At the HSE level, Pd_i in tetragonal ordered In0.5Al0.5P in P-4m2 shows a nearest-neighbor Pd-P distance (charge state +1) of 2.35 angstrom and a nearest-neighbor Pd-P distance (charge state 0) of 2.54 angstrom.